Computed values

An O atom (neighbours Zn at 1.90 Å (which has 3 O), Zn at 1.95 Å (4 O), Zn at 1.98 Å (4 O), Zn at 2.09 Å (4 O); 2.61 Å from the defect) at an O vacancy (charge +2; the missing O was bonded to 2 In and 2 Zn; nearest metals Zn at 2.1 Å, In at 2.2 Å, In at 2.6 Å, Zn at 2.8 Å and Zn at 3.1 Å) in amorphous In-Ga-Zn oxide (In:Ga:Zn = 5:1:6) was studied in LAK with a full core hole on r²SCAN geometries (remark: such values missed their lab check; a learned potential made the glass), where its shift of the onset of the O K-edge absorption (relative to the same atom without the defect) equals -0.08 eV and its shift of the centroid of the O K-edge absorption (relative to the same atom without the defect) equals -0.10 eV.

Within LAK with a full core hole on r²SCAN geometries, an O atom (of a hydroxyl; neighbours Zn at 2.06 Å (which has 4 O), Zn at 2.21 Å (4 O), Zn at 2.30 Å (5 O); H at 0.973 Å; 0.97 Å from the defect) at interstitial H (charge +1; as a hydroxyl; nearest metals Zn at 2.5 Å, Zn at 2.5 Å, Zn at 2.7 Å, Zn at 2.9 Å and Zn at 3.2 Å) in amorphous gallium-zinc oxide (1:2 Ga:Zn) (remark: such values missed their lab check; a learned potential made the glass; includes a lasting rearrangement of the glass) is found to have a shift of the onset of the O K-edge absorption (relative to the same atom without the defect) of 1.59 eV and a shift of the centroid of the O K-edge absorption (relative to the same atom without the defect) of 0.50 eV.

Within r²SCAN with a full core hole, an O atom (neighbours Ga at 1.81 Å (which has 4 O), Zn at 1.98 Å (5 O), In at 2.09 Å (5 O); 2.96 Å from the defect) at an O vacancy (charge +2; the missing O was bonded to 3 In and 1 Ga; nearest metals Ga at 2.1 Å, In at 2.3 Å, In at 2.4 Å, In at 2.8 Å and Zn at 2.9 Å) in amorphous phase of In-Ga-Zn-O with 3:2:1 cation stoichiometry (remark: such values missed their lab check; a learned potential made the glass; includes a lasting rearrangement of the glass) is found to have a shift of the onset of the O K-edge absorption (relative to the same atom without the defect) of -0.29 eV and a shift of the centroid of the O K-edge absorption (relative to the same atom without the defect) of 0.42 eV.

An O atom (of a hydroxyl; neighbours In at 2.15 Å (which has 5 O), In at 2.23 Å (5 O), In at 2.44 Å (6 O); H at 0.983 Å; 0.98 Å from the defect) at interstitial H (charge +1; as a hydroxyl; nearest metals In at 2.6 Å, In at 2.8 Å, In at 2.9 Å, In at 2.9 Å and In at 3.1 Å) in amorphous In-Zn oxide (In:Zn = 5:1) was studied in LAK with a full core hole on r²SCAN geometries (remark: such values missed their lab check; a learned potential made the glass), where its shift of the onset of the O K-edge absorption (relative to the same atom without the defect) equals 2.36 eV and its shift of the centroid of the O K-edge absorption (relative to the same atom without the defect) equals 0.93 eV.

Within r²SCAN with half a core hole, an O atom (neighbours Ga at 1.81 Å (which has 4 O), Zn at 1.95 Å (4 O), Zn at 1.95 Å (4 O); 3.22 Å from the defect) at an O vacancy (charge 0; the missing O was bonded to 1 Ga and 3 Zn; nearest metals Zn at 1.4 Å, Zn at 1.8 Å, Zn at 1.9 Å, Ga at 3.0 Å and Zn at 3.4 Å) in amorphous gallium-zinc oxide (1:5 Ga:Zn) (remark: such values missed their lab check; a learned potential made the glass; includes a lasting rearrangement of the glass) is found to have a shift of the onset of the O K-edge absorption (relative to the same atom without the defect) of -0.52 eV and a shift of the centroid of the O K-edge absorption (relative to the same atom without the defect) of -0.11 eV.

Within r²SCAN with a full core hole, an O atom (of a hydroxyl; neighbours Ga at 1.88 Å (which has 4 O), In at 2.22 Å (5 O); H at 0.978 Å; 0.98 Å from the defect) at interstitial H (charge +1; as a hydroxyl; nearest metals Ga at 2.3 Å, Zn at 2.5 Å, In at 2.6 Å, Ga at 3.0 Å and In at 3.2 Å) in amorphous phase of In-Ga-Zn-O with 2:3:1 cation stoichiometry (remark: such values missed their lab check; a learned potential made the glass) is found to have a shift of the onset of the O K-edge absorption (relative to the same atom without the defect) of 1.84 eV and a shift of the centroid of the O K-edge absorption (relative to the same atom without the defect) of 0.42 eV.

An O atom (of a hydroxyl; neighbours Ga at 1.90 Å (which has 4 O), Ga at 1.95 Å (5 O); H at 1.002 Å; 1.0 Å from the defect) at interstitial H (charge +1; as a hydroxyl; nearest metals Ga at 2.2 Å, Ga at 2.4 Å, Ga at 2.5 Å, In at 2.9 Å and Ga at 3.3 Å) in amorphous indium-gallium oxide (1:2 In:Ga) was studied in r²SCAN with a full core hole (remark: such values missed their lab check; a learned potential made the glass), where its shift of the onset of the O K-edge absorption (relative to the same atom without the defect) equals 1.38 eV and its shift of the centroid of the O K-edge absorption (relative to the same atom without the defect) equals 0.67 eV.

Within r²SCAN with a full core hole, an O atom (neighbours Ga at 1.85 Å (which has 4 O), Ga at 1.86 Å (4 O), Zn at 2.10 Å (3 O); 3.36 Å from the defect) at an O vacancy (charge 0; the missing O was bonded to 2 Ga and 1 Zn; nearest metals Ga at 1.6 Å, Zn at 1.7 Å, Ga at 2.8 Å, Zn at 3.0 Å and Ga at 3.2 Å) in amorphous gallium-zinc oxide (1:1 Ga:Zn) (remark: such values missed their lab check; a learned potential made the glass) is found to have a shift of the onset of the O K-edge absorption (relative to the same atom without the defect) of -0.30 eV and a shift of the centroid of the O K-edge absorption (relative to the same atom without the defect) of -0.02 eV.